Crystal	Space group	Method	Remark	Result	observed
As<sub>2</sub>Mo<sub>2</sub>P	Amm2	DFT (LDA)	-	N(E) within ~0.4 eV of E<sub>F</sub> 0.279 states/eV per atom	-
Pd<sub>2</sub>PtV<sub>3</sub>	P4/mmm	DFT-HSE06	-	N(E) within ~0.2 eV of E<sub>F</sub> 0.525 states/eV per atom; modulus of rigidity (Hill average) 115.3 GPa; Hill Young's modulus E<sub>H</sub> 297.8 GPa; elastic modulus C<sub>11</sub> 494.6 GPa; elastic modulus C<sub>12</sub> 89.42 GPa; elastic modulus C<sub>13</sub> 141.5 GPa	-
B2 TiNi	Pm-3m	DFT-HSE06	-	calculated electronic band gap 0.00 eV	band gap = 0 eV (austenite, metallic, no gap)
CHfN<sub>3</sub>V<sub>3</sub>	P4/mmm	PET-OMat-S (machine-learned potential)	-	atomic volume 9.8 Å³/atom	-
AlAs<sub>3</sub>B<sub>5</sub>Sb<sub>3</sub>	P3m1	DFT-PBEsol	-	minimum optical phonon frequency ω<sub>min</sub> at the Γ point (imaginary modes negative) 22.01 1/cm	-
C<sub>2</sub>H<sub>8</sub>IN	C2/m	mTASK	doubtful	hole effective mass (harmonic mean over directions) 2.186 m_e	-
Al<sub>23</sub>Ta<sub>4</sub>	P6<sub>3</sub>/mmc	SevenNet-0 (machine-learned potential)	-	minimum optical phonon frequency ω<sub>min</sub> at the Γ point (imaginary modes negative) 34.39 1/cm	-
TiCuAl	Imma	EAM (force field)	-	atomic volume 15.2 Å³/atom	-